Calculated properties

Compound	Symmetry	System	Functional	Remark	Result
YbAuIn	P-62m	(10-10) face, 13.5 Å thin film	HSE	doubtful	density of states within about 0.2 eV of the Fermi level 0.419 states/eV per atom
RbK2NbO4	I-42m	(100) surface, 14.8 Å film	HISS	-	electron affinity 1.71 eV
La4GeBiTe2	P2/m	point defect Mo_Bi, substituted fraction x = 1/4	HISS	-	density of states within about 0.4 eV of the Fermi level 0.156 states/eV per atom
PtAu3	P4/mmm	(110) surface, 4.1 Å film	EAM (force field)	-	surface energy 0.67 J/m²
cerium disulfide	P4/nmm	(1 0 0) face, 8.0 Å thin film	GGA-PBEsol	-	electron affinity 6.06 eV
Y2SSeH2	P-3m1	(11-20) surface, 3.8 Å film	HSE	-	ionization potential 6.33 eV
YCu4Al2	I4/mmm	-	HSE	doubtful: it includes the strain energy of another functional's geometry	formation energy -0.37 eV per atom
Mg2RhAl3	R-3m	-	HSE	-	formation energy -0.51 eV per atom
CaCu2O3	Pmmn	Bi substituting for Ca, 1 in 8	MACE-MPA-0 (machine-learned potential)	-	substitution energy 4.00 eV
GaB2P3	Imm2	(100) surface, 6.7 Å film	HSE	-	electron affinity 4.65 eV
delta-molybdenum mononitride	P63mc	-	PBEsol+DMFT	-	largest lasting moment of a d shell in the paramagnet 0.089 μB; largest instantaneous moment of a d shell 1.655 μB
PtPd2Ag6	C2/m	point defect Au_Ag (next to 8 Ag, 1 Pd and 3 Pt), 16.7% Au-doped	GGA-PBEsol	-	density of states within about 0.4 eV of the Fermi level 0.351 states/eV per atom
Sc4Pd4SnPb	P4/m	-	SCAN+rVV10	doubtful: it includes the strain energy of another functional's geometry	energy of mixing from Sc2Pd2Sn and Sc2Pd2Pb in the P4/mbm structure -0.133 meV/atom
Ti3Te2	I4/mmm	neutral point defect Vac_Ti (10-fold site), 45-atom supercell, Ti-rich conditions	r2SCAN+D3(BJ)	-	formation energy 2.56 eV
ScPt2Zn2Ga2	R-3m	-	PET-MAD-S 1.6 (machine-learned potential)	-	bulk modulus 113 GPa
La4PdZn	P4/mcc	(1 0 1) face, 7.0 Å thin film	HSE	-	density of states within about 0.2 eV of the Fermi level 0.953 states/eV per atom